| compound | symmetry | case | method | remark | result |
|---|---|---|---|---|---|
| TaN | Fm-3m | free-standing 0.78 nm diameter [110] nanowire, 14 atoms per repeat, as Ta7N7 | PBEsol on rescaled r²SCAN geometries | - | largest atomic magnetic moment 0.34 μB; lowest atomic magnetic moment (negative if opposed to the largest) -0.01 μB; net sum of the atomic magnetic moments (per 14-atom cell) 0.53 μB |
| HfO2 | Pca21 | Ta on Hf's site next to interstitial H, charge -3, spin 1/2, about C1 symmetry, nucleus: O with 3 Hf at 2.04 to 2.61 Å and 1 Ta at 2.11 Å, 2.11 Å from the atom with the most spin | DD-PBE0 on HSE06 geometries | the electron may be partly the host's own; the sign means little, as η is near 1 | quadrupole coupling eQVzz/h of ¹⁷O 1.67 MHz |
| CH₂CHCHCH₂* on Ir(100) | - | simulation cell of 1.19 nm² in the surface plane | RPBE//rev-vdW-DF2 | a forced packing, past saturation | mean adsorption energy per adsorbate (negative if bound) (4.2 per nm²) -0.30 eV |
| the aqueous conversion of [Ta(C6H4O2)2(OH)2]⁻ (distorted octahedral, singlet, ligand bound by 4 phenolic O) to [Ta(C6H4O2)2(OH)2(H2O)]⁻ (pentagonal bipyramidal, singlet, ligand bound by 4 phenolic O) | - | balanced by liquid water; ligand, in any protonation state: catecholate | r²SCAN-D4/SMD//B3LYP-D4 with no outer waters | not checked against measurements | standard Gibbs energy change at 25 °C 27.7 kJ/mol |
| diamond cubic elemental silicon | - | nearest-neighbor Au_Si–Feᵢ pair, charge +1, spin 1, about Cs symmetry, nucleus: Si with 4 Si at 2.34 to 2.40 Å and 1 Fe at 2.57 Å, 2.57 Å from the atom with the most spin | PBEsol on HSE06 geometries | another electronic state than HSE06's; may be spin-contaminated; the isotropic part lacks core polarization | isotropic ²⁹Si hyperfine coupling a -7.67 MHz; axial ²⁹Si hyperfine coupling b (A∥ = a + 2b) 2.43 MHz |
| β-Si₃N₄(0001) with OH and NH coverages of 6.0 and 6.0 nm⁻² | - | band of the bend of NH bonded to two Si (mixed with the torsion of OH bonded to Si; the lower in wavenumber of 2 such; one mode per cell) at the reacting site before the step O-H* + Hf(NMe2)4 → O-Hf(NMe2)3* + HNMe2, lateral cell size 1.5 nm² | PBEsol | not checked against measurements; rough, from few k-points | infrared intensity (per cell, summed over both in-plane directions) 40 km/mol |
| supported Pt_3 cluster on Mo(110) with a half-monolayer (2×1) adlayer of O in 3-fold hollows | - | energetically lowest form found, including reactive binding to the surface | r²SCAN+rVV10 | this method missed its lab check; may include a change of the surface itself; it reacts with the surface, and a lower structure may well be missing | binding energy per atom against isolated adatoms (positive if bound) 0.45 eV |
| reaction Ni(iPr-amd)2(g) + 2 Al(CH3)2Cl(g) + 1/2 H2(g) → NiAl(s) + Al(CH3)Cl2(g) + 2 CH3CH(CH3)NC(CH3)NC(CH3)CH3(g) + 3 CH4(g) | - | iPr-amd: N,N'-diisopropylacetamidinate | r²SCAN+rVV10//rev-vdW-DF2 | this method missed its lab check, putting depositions too far uphill | electronic reaction energy -2.28 eV; reaction free energy with each gas at 1 bar (200 °C) -4.01 eV; reaction free energy with each gas at 1 bar (300 °C) -4.35 eV; reaction free energy with each gas at 1 bar (400 °C) -4.69 eV |
| barium zirconium oxide (BaZrO₃) | Pm3̄m, No. 221 | (1 0 0) surface, cubic perovskite structure, 16.8 Å slab, relaxed in the 1×1 cell, cut between atomic planes 2.10 Å apart, with Zr and O outermost on one side and Ba and O on the other, on the side cut with Zr and O outermost, for the O atom 2.01 Å below the outermost atom | r2SCAN | may depend on the slab's thickness | outward displacement from the bulk site 0.01 Å; lateral displacement from the bulk site 0.00 Å; Bader charge -1.35 e; shortest O-Zr distance 1.979 Å |
| Ca-doped GaAs (F-43m, 6.9×10²⁰ cm⁻³, 3.12% of Ga sites substituted) | - | periodic charge-neutral doping, pristine r2SCAN lattice constants, SOC not included | LAK on r²SCAN geometries | the same calculation in HSE06 missed its lab check | computed change in the band gap (undoped host with as many holes in jellium) 0.000 eV; rise of the absorption edge (undoped host with as many holes in jellium) 0.414 eV; optical effective mass (undoped host with as many holes in jellium) 0.427 m_e; unscreened plasma energy (undoped host with as many holes in jellium) 1.49 eV |
| fluorinated monoclinic HfO2(-111), with 18.3 F per nm² | - | reaction Hf* + 4 F* + 2 Hdmae(g) → Hf vacancy + HfF2(dmae)2(g) + 2 HF(g) (dmae = 2-dimethylaminoethoxide) at a top Hf atom (originally bonded to 6 F; already out on the surface, 6.3 Å from its lattice site), in a rebuilt form of the surface, 1.31 nm² cell | ωB97M-V//r²SCAN+rVV10 | r2SCAN+rVV10 missed its lab check on which materials etch; the last uptake includes an O atom's return to its site; the surface has many rebuilt forms, and lower ones may exist; the surface is metastable, as it has a lower form | overall reaction energy per atom removed 2.11 eV |
| amorphous In-Zn oxide (In:Zn = 5:1) | - | H atom (neighbours In at 2.07 Å (which has 5 O), In at 2.15 Å (5 O), In at 2.25 Å (4 O); nearest O at 2.60 and 2.69 Å) at an O vacancy with one H 2.5 Å away (charge 0; as H on metal; the missing O was bonded to 3 In and 1 Zn; the metals nearest to the vacant site are In at 2.0 Å, In at 2.4 Å, In at 2.5 Å, In at 2.5 Å and Zn at 3.7 Å) | HSE06 on r²SCAN geometries | not checked against measurements; a learned potential made the glass; it may ionize in a larger cell; this form is never the stable one in HSE06 | isotropic ¹H hyperfine coupling 66.8 MHz; principal ¹H hyperfine value (smallest in size) 64.2 MHz; principal ¹H hyperfine value (middle in size) 65.0 MHz; principal ¹H hyperfine value (largest in size) 71.3 MHz |
| rutile TiO2 with 1 Zn for Ti and 1 W for Ti in 16 formula units | - | lowest arrangement found, stress-free, space group Fmm2, the ideal rutile cell's axes a ≤ b | LDA | not checked against measurements; undoped rutile TiO2 comes out much too soft; includes local shifts around the defects | mean polar displacement of Ti along a 0.000 Å; mean polar displacement of Ti along b 0.000 Å; mean polar displacement of Ti along c 0.004 Å; ionic polarization from formal charges 0.2 μC/cm² |
| InGaZnO₄ in the amorphous phase | - | O atom (bonded to 1 In, 2 Ga and 1 Zn; 2.75 Å from the defect) at an O vacancy with one H 2.6 Å away (charge -1; as H on metal; the missing O was bonded to 1 In, 1 Ga and 1 Zn; the metals nearest to the vacant site are In at 1.5 Å, Ga at 1.6 Å, Ga at 2.6 Å, Ga at 3.5 Å and Ga at 3.6 Å) | HSE06 on r²SCAN geometries | such values missed their lab check; a learned potential made the glass; the structure isn't a minimum in HSE06; metals trap two of the electrons, and in HSE06 such forms are almost never as stable as charge +1 | quadrupole coupling C_Q of ¹⁷O 2.76 MHz |
| low quartz (silicon(IV) oxide) | - | nearest-neighbor Al_Si–Naᵢ pair, charge -1, spin 1/2, about C1 symmetry, nucleus: O with 2 Si at 1.59 to 1.71 Å, 1.71 Å from the atom with the most spin | HSE06 | this charge is never the stable one | net p spin on the atom (in its PAW sphere) 0.066 electrons |
| 4H-SiC | P63mc | Cd on Si's site, 4H polytype, charge 0, spin 1, on the hexagonal site of Si, about Cs symmetry, nucleus: C with 4 Si at 1.88 to 1.89 Å, 2.89 Å from the atom with the most spin | r²SCAN on HSE06 geometries | in a test radical the isotropic part was over 25% off the all-electron value | isotropic ¹³C hyperfine coupling a 8.06 MHz; axial ¹³C hyperfine coupling b (A∥ = a + 2b) 2.78 MHz |